DFT results

r2SCAN+rVV10 gives a single H adatom on bare wurtzite ZnO(10-10) (remark: may depend on the cell and k-mesh) a nearest-neighbour distance to O at the saddle point for the most facile hop of 0.97 Å, a saddle-point height over the outermost atom of the clean surface, lowest-energy hopping path of -0.67 Å, a Bader charge at the saddle point of the lowest-barrier hop of 0.54 e and an absolute value of the Hirshfeld-projected spin moment on the adatom, easiest-hop TS of 0.00 μB.
r2SCAN+rVV10 predicts that a single Ag adatom on bare α-quartz SiO2(0001), closed by siloxane bridges has an adatom–O bond length (shortest) at the most stable site of 2.98 Å, a height above the topmost atom of the clean surface at the most stable adsorption site of 2.27 Å, a Bader charge in the ground-state adsorption site of 0.04 e and an abs(ms) of the adatom from Hirshfeld partitioning, lowest-energy adsorption site of 0.86 μB.
r2SCAN+rVV10 predicts that a single Ru adatom on Ir(111) with a quarter monolayer of O (remark: a lower site may have been missed; the added element's arrangement is assumed) has a nearest-neighbour distance to O at the saddle point for the most facile hop of 1.78 Å, a saddle-point height over the outermost atom of the clean surface, lowest-energy hopping path of 0.76 Å, a Bader charge at the saddle point of the lowest-barrier hop of 1.11 e and an absolute value of the Hirshfeld-projected spin moment on the adatom, easiest-hop TS of 0.00 μB.
r2SCAN+rVV10 predicts that a Zn monomer on bare MgO(100) has an adatom–O bond length (shortest) at the most stable site of 2.41 Å, a height above the topmost atom of the clean surface at the most stable adsorption site of 2.45 Å, a Bader charge in the ground-state adsorption site of -0.04 e and an abs(ms) of the adatom from Hirshfeld partitioning, lowest-energy adsorption site of 0.00 μB.